Q: What does r2SCAN give for CaLaY2Ru (space group P4/mmm, tetragonal)?
A: The occupation n_4d per Ru atom is 7.5 and the occupied Ru 4d band center relative to the Fermi level is -2.33 eV.

Q: What does r2SCAN+rVV10 give for CsRb2TlCl4 (space group P2/m)?
A: The occupation n_6p per Tl atom is 0.7, the occupation n_3p per Cl atom is 5.7 and the Cl 3p-band center vs. VBM (occupied states) is -1.05 eV.

Q: What does r2SCAN give for Ti4Mn3Cu (space group P4/mmm)?
A: The occupation n_3d per Ti atom is 3.0, the occupied Ti 3d band center relative to the Fermi level is -1.81 eV, the occupation n_3d per Mn atom is 6.0, the occupied Mn 3d band center relative to the Fermi level is -1.76 eV, the occupation n_3d per Cu atom is 9.6 and the occupied Cu 3d band center relative to the Fermi level is -3.60 eV.

Task: estimate the r2SCAN result for LaNi2GeN (space group Cmcm).
Answer: occupation n_5d per La atom 1.9, occupied La 5d band center relative to the Fermi level -2.85 eV, occupation n_4f per La atom 0.2, occupied La 4f band center relative to the Fermi level -1.91 eV, occupation n_3d per Ni atom 8.8 and occupied Ni 3d band center relative to the Fermi level -2.00 eV